{"formula": "GaBiIn2S6", "sg": "Cm", "xc": "optB88-vdW", "remark": "doubtful: the cell and its end members may not have kept one structure", "BiInS3–GaInS3 mixing energy (Cmc21 endmembers as reference) [meV per atom]": 71.61}